Within r²SCAN, a vacant O site near the interface of the HfO₂/SiO₂ stack on the (001) face of Si (0.9 Å inside the amorphous HfO₂ layer from interface 3 (second SiO₂/HfO₂ boundary), 2 Hf and 1 Si neighbours bonded) (remark: one site in one model; shallow levels aren't counted; includes a wider rearrangement of the stack; its rebonding leaves an atom further out short of a bond; a lower structure may be missing) is found to have a stable charge state at the Si VBM of 2 e and a defect charge state with the Fermi level at the Si conduction band edge of 0.00 e.
P on Si's site near the interface of SiO2 on Si(001) (model 3) (located in Si, interface 1 at a distance of 7.7 Å) was studied in HISS (remark: one site in one model; shallow levels aren't counted), where its stable charge state at the Si VBM equals 1 e and its defect charge state with the Fermi level at the Si conduction band edge equals 0.00 e.
a near-interface O vacancy with incorporated H in the HfO₂/Si(001) stack (1.1 Å inside the amorphous HfO₂ layer from interface 1, the top (001) Si face) was studied in HISS (remark: one site in one model; shallow levels aren't counted; includes a wider rearrangement of the stack; its depth differs with its charge), where its stable charge state at the Si VBM equals 1 e and its defect charge state with the Fermi level at the Si conduction band edge equals -1 e.
Within HISS, interstitial H near the interfaces of the Si(001)/SiO₂/Hf₀.₅Zr₀.₅O₂ stack (in amorphous SiO₂, 1.3 Å from interface 1 (SiO₂ on the top Si(001) surface), bonded to 1 Si for q = +1 and 1 Si for q = -1) (remark: one site in one model; shallow levels aren't counted; its rebonding leaves an atom further out short of a bond; its depth differs with its charge) is found to have a stable charge state at the Si VBM of 1 e and a defect charge state with the Fermi level at the Si conduction band edge of -1 e.
arsenic on the silicon site near the Si₄O₅N₂/silicon(001) interface (site in the amorphous Si₄O₅N₂ film, 1.6 Å off interface 2, bonds to 1 nitrogen and 3 oxygen) was studied in HSE06 (remark: one site in one model; shallow levels aren't counted; includes a wider rearrangement of the stack), where its stable charge state at the Si VBM equals 1 e and its defect charge state with the Fermi level at the Si conduction band edge equals -1 e.